Simulation summary

formula  system  method  remark  result
the reaction H2O* → OH* + H* on Ir(211) precovered with 1.6 (EtCp) per nm²  1.82 nm² cell  harmonic transition-state theory on RPBE//rev-vdW-DF2  -  log10 of the forward rate constant in s⁻¹ at 200 °C 9.2; log10 of the forward rate constant in s⁻¹ at 300 °C 9.8; log10 of the forward rate constant in s⁻¹ at 400 °C 10.2; common logarithm of the rate constant of the back reaction in s⁻¹ per site, at 300 °C and unit coverages 3.7
the reaction Rh(C2H4)2(acac)* → Rh(CH3C(O)CHC(CH2)O)(C2H4)2* + H* on Rh(111) precovered with 6.4 CH3 per nm²  1.57 nm² cell, acac: acetylacetonate  harmonic transition-state theory on RPBE//rev-vdW-DF2  the barrier may be too high, as the path starts above the reactants' lowest state; may be too fast, as any rise to the separated fragments isn't counted; the reactant is unbound in this method, so this means little  log10 of the forward rate constant in s⁻¹ at 200 °C -16.9; log10 of the forward rate constant in s⁻¹ at 300 °C -12.1; log10 of the forward rate constant in s⁻¹ at 400 °C -8.7